[r²SCAN] Ti3CuC2 in P63/mmc: E_form = -0.67 eV/atom
[r²SCAN+rVV10] Zn2AlSbN4 in Pc: E_form = -0.47 eV/atom
[PBEsol] NbW2B in Cmcm: E_form = -0.41 eV/atom
[HSE06] GaAlN2 in Pmc21: E_form = -1.03 eV/atom
[r²SCAN] MnFeCo4Si2 in P4/mmm: E_form = -0.47 eV/atom
[r²SCAN+rVV10] Y3Si4 in Cmcm: E_form = -0.71 eV/atom
[r²SCAN] Ac3Bi2Ga3O12 in Ia-3d: E_form = -2.50 eV/atom
[r²SCAN+rVV10] K2Ag2PdTe3 in P4/nmm: E_form = -0.59 eV/atom
[r²SCAN] Y2Pd6B in Fm-3m: E_form = -0.84 eV/atom
[r²SCAN] Ag7CmV7MoO8F32 in P1: E_form = -2.58 eV/atom
[r²SCAN+D4] Ta3V3MoSe14 in R3: E_form = -0.87 eV/atom
[r²SCAN] Ti3Fe2Hg2 in I4/mmm: E_form = -0.12 eV/atom
[HSE06+D3] MgGa2Te4 in R-3m: E_form = -0.54 eV/atom
[r²SCAN] Sc7Ge2S6 in Fm-3m: E_form = -1.89 eV/atom
[r²SCAN] Zr5Pt2In4 in Cmmm: E_form = -0.64 eV/atom
[rev-vdW-DF2] L-SbOF in Pnma: E_form = -1.83 eV/atom